At the r²SCAN level, a neutral missing scandium atom in Sc4AgZn3 [#166] (Sc-rich) shows an E_form of 2.26 eV.

According to DD-r²SCANH, scandium orthoaluminate perovskite has a calculated electronic band gap of 7.66 eV.

According to HSE06, CaSnSiO5 [C2/c] has a calculated direct gap Eg^dir of 5.43 eV.

At the r²SCAN level, NbFeP [Pnma] shows a bulk elastic modulus of 265 GPa.

According to the study of doping limits (r²SCAN+rVV10, against HSE06's band edges), HgInPSe [#160] has a p-type Fermi level limit above Ev of 0.95 eV.

According to r²SCAN+rVV10, the Ra4CoO6 (12-32) surface [#167] (without spin polarization) has a surface energy per unit area of 0.76 J/m2.

According to r²SCAN, Ni3Cu2Al [#99] (remark: the magnetic order is undecided) has a net spin moment of 0.00 μ_B/atom.

At the r²SCAN level, the (103) surface of ZrTa2C3 [Immm] shows a surface energy per unit area of 1.72 J/m2.

At the r²SCAN level, ScCoAl [#63] shows a site magnetic moment (max.) of 1.42 Bohr magnetons, a net magnetization of 0.00 T, an absolute spin polarisation at the Fermi level of 0.00 % and a ferromagnetic stabilization energy relative to the lowest competing magnetic order of -28 meV per magnetic atom.

At the r²SCAN level, Na15Pt8InH16F64 [#5] shows an E_form of -2.08 eV atom⁻¹.

At the r²SCAN level, Mg7SnSb8F40 [#1] shows a net spin moment of 0.00 μ_B/atom.

At the r²SCAN level, the (100) surface of SrPtSi [P213] shows an electron work function of 3.30 eV.

At the r²SCAN level, Sr3BiN [#194] shows a net spin moment of 0.00 μ_B/atom.

At the r²SCAN level, Bi2Mn2O7 [#122] shows a net spin moment of 0.00 μ_B/atom.

According to r²SCAN (on a learned potential's structures, which DFT didn't relax again where its forces were small, with any size correction from that potential's own relaxations), ZrTi2C2 [#166] (ion: Cu, by: interstitial, directions: 1) has an interstitial Cu migration barrier along the lowest-energy path of 2.16 eV.

At the r²SCAN, against HSE06's band edges level, hydrogen at an interstitial site in Ruddlesden–Popper Sr4Ti3O10 shows a donor ionization energy of 0.20 eV, a distance of the deepest charge transition level from the closer band edge of 0.20 eV, a defect acceptor level above the valence band edge of 3.16 eV and a defect formation energy of interstitial hydrogen in the +1 charge state for EF at the top of the valence band of -1.44 eV.

At the r²SCANh level, LuAl7Te16O44 [#1] shows a net spin moment of 0.00 μ_B/atom.

According to r²SCAN, Hf6C5N [#12] has a mean atomic volume of 12.3 A^3/atom.

According to r²SCAN+rVV10, PtGa3(NO2)4(NO3)16 [#5] has an E_form of -0.39 eV atom⁻¹.

At the r²SCAN+U level, MgMnO3 ilmenite shows a formation energy of a surface O vacancy of 3.10 eV.

According to r²SCAN, CaZr27Ti26C54 [#2] has a net spin moment of 0.00 μ_B/atom.

According to HSE06, KCaBr3 [Pnma] has a calculated electronic band gap of 5.98 eV.

At the HSE06 level, Bi2InNbO7 [Imma] shows a mean atomic volume of 13.7 A^3/atom.

At the RPBE level, the Nb3Cu2 (001) surface [#139] shows a H adsorption energy (RPBE) of -0.44 eV, a N adsorption energy (RPBE) of -1.25 eV and a DFT-RPBE ΔΔE_ads(H − N) of 0.807 eV.